Within PBEsol, a (110) thin film of Fe (about 11 Å thick, with Rh for the outermost Fe) (remark: doubtful) is found to have a magnetic moment per atom of 0.38 μB per atom. Within r²SCAN, the (11-20) surface of CoAgAl (P3m1) (5.6 Å film) is found to have a magnetic moment per atom of 0.52 μB per atom. In the lab, Ni (Fm-3m) shows a saturation moment per atom of 0.604 μB (fcc). Within PBEsol, Ni (Fm-3m) is found to have a magnetic moment per atom of 0.63 μB per atom. The (0001) facet of trigonal CoIr₂ (No. 164) (12.7 Å film) was studied in PBEsol (remark: doubtful), where its magnetic moment per atom equals 0.61 μB per atom. Within rev-vdW-DF2, the (001) facet of orthorhombic CrB (4.3 Å film) is found to have a magnetic moment per atom of 0.30 μB per atom. Within LDA, a 2D sheet of rhombohedral MnPSe₃ (No. 148) (2 layers) (remark: not the ground state) is found to have a magnetic moment per atom of 0.91 μB per atom. monoclinic MnPS₃ (No. 12) was studied in LDA (remark: not the ground state), where its magnetic moment per atom equals 0.98 μB per atom. orthorhombic PdNi (No. 59) was studied in vdW-DF-cx, where its magnetic moment per atom equals 0.51 μB per atom. Within r²SCAN, a (10-10) film of CdO (about 12 Å thick, with Cu for the outermost Cd) is found to have a magnetic moment per atom of 0.12 μB per atom. Experimentally, Fe3Co (phase not stated) has a saturation moment per atom of 2.5 μB (approximate peak value of Fe-Co alloys near this composition). Within PBEsol, orthorhombic Fe₃Co (No. 65) is found to have a magnetic moment per atom of 2.31 μB per atom. Within LDA, monoclinic MnVSi₂ (No. 4) is found to have a magnetic moment per atom of 0.12 μB per atom. The (110) facet of CsCl-type MnPd (8.7 Å film) was studied in LDA (VWN) (remark: not the ground state), where its magnetic moment per atom equals 2.22 μB per atom.